DFT results

[r²SCAN] InTi₄Hf [Cmmm, #65]: permittivity at 633 nm (ε1) = -0.46, permittivity at 633 nm (ε2) = 27
[r²SCAN] Ag2Nb3TeSe6 [Amm2]: permittivity at 633 nm (ε1) = 10, permittivity at 633 nm (ε2) = 9.7
[r²SCAN] ordered VW₁.₅Mo₁.₅ [Immm, #71]: permittivity at 633 nm (ε1) = -2.8, permittivity at 633 nm (ε2) = 26
[r²SCAN] AlAu₄Mg₂Sc [R-3m, #166]: permittivity at 633 nm (ε1) = -12, permittivity at 633 nm (ε2) = 17
[r²SCAN] Pd₃Ca₂Sb [R-3m, #166]: permittivity at 633 nm (ε1) = -5.5, permittivity at 633 nm (ε2) = 12
[r²SCAN] Au₂Y₃Ca [Pmc2₁, #26]: permittivity at 633 nm (ε1) = -2.2, permittivity at 633 nm (ε2) = 15
[r²SCAN] Ga₂CuPt₈ [C2/m, #12]: permittivity at 633 nm (ε1) = -11, permittivity at 633 nm (ε2) = 24
[r²SCAN] Sn₃Rh₂Ba [Cmcm, #63]: permittivity at 633 nm (ε1) = 0.90, permittivity at 633 nm (ε2) = 13
[r²SCAN] Ni3ZnC [Pm-3m]: permittivity at 633 nm (ε1) = 0.25, permittivity at 633 nm (ε2) = 17
[r²SCAN] UN [R-3m, #166]: permittivity at 633 nm (ε1) = 6.6, permittivity at 633 nm (ε2) = 21
[r²SCAN] In₂Pd₄Ba [I4/mcm, #140]: permittivity at 633 nm (ε1) = -4.4, permittivity at 633 nm (ε2) = 14
[r²SCAN] VFe2Zn [P4/mmm]: permittivity at 633 nm (ε1) = 5.5, permittivity at 633 nm (ε2) = 35